First-principles data

CuNi2CoTe8 (P-3m1) by r2SCAN+rVV10 → crystal density 7.70 g/cc, formation energy with respect to competing phases 23 meV/atom, cohesive energy of the solid 3.41 eV/atom, DOS at the Fermi level 0.44 per eV per atom